Computed values

Cu10ZnAl6 [P-31m, #162] by r²SCAN → Cu 3d orbital occupancy per atom 9.7, DOS-weighted average of E − E_F over occupied Cu 3d states -3.83 eV, Zn 3d orbital occupancy per atom 9.9, DOS-weighted average of E − E_F over occupied Zn 3d states -8.07 eV, Al 3p orbital occupancy per atom 2.8, DOS-weighted average of E − E_F over occupied Al 3p states -4.22 eV
K2H2Se [C2/c, #15] by r²SCAN → electron effective mass along the b axis 0.85 m₀, electron effective mass at 16° from the normal to the ab plane 0.97 m₀, electron effective mass along a direction 16° from [100] 1.7 m₀
Na2Cr3Te2Se4 [C2/m, #12] by r²SCAN → principal component of the electric field gradient at the sodium site -0.51 ×10²¹ V/m², (V_xx − V_yy)/V_zz at the Na site 0.42, modulus of the sodium nuclear quadrupole coupling e²Qq/h 1.28 MHz, highest zero-field quadrupole resonance frequency of the Na nuclei 0.659 MHz, principal component of the electric field gradient at the tellurium site -12.8 ×10²¹ V/m², (V_xx − V_yy)/V_zz at the Te site 0.25
C7H5KO5S [P-1, #2] by r2SCAN+rVV10 → hole effective mass m_h* at 16° from [010] 3.7 m₀, m_h* (15° from a*) 12 m₀, hole effective mass at 12° from the c* axis 32 m₀
Ti2Ni2Rh [P4/mbm] by r²SCAN → NN Ni–Ni separation 2.38 Å, closest Ti–Ni contact distance 2.39 Å, closest Ni–Rh contact distance 2.66 Å
Gd2Zr2O5Se2 [I4/mmm] by r²SCAN → valence-band hole effective mass within the ab plane 0.48 m₀
Ba2Au3Al5 [Ibam] by r²SCAN → interband imaginary permittivity ε″ at 0.5 eV 70, interband imaginary permittivity ε″ at 0.75 eV 38, interband imaginary permittivity ε″ at 1 eV 33, interband imaginary permittivity ε″ at 1.25 eV 29, interband imaginary permittivity ε″ at 1.5 eV 23, interband imaginary permittivity ε″ at 2 eV 13
PrMg2 [Fd-3m] by r²SCAN → principal component of the electric field gradient at the praseodymium site 0.00 ×10²¹ V/m², principal component of the electric field gradient at the magnesium site 0.74 ×10²¹ V/m², (V_xx − V_yy)/V_zz at the Mg site 0.00, modulus of the magnesium nuclear quadrupole coupling e²Qq/h 3.55 MHz, highest zero-field quadrupole resonance frequency of the Mg nuclei 1.07 MHz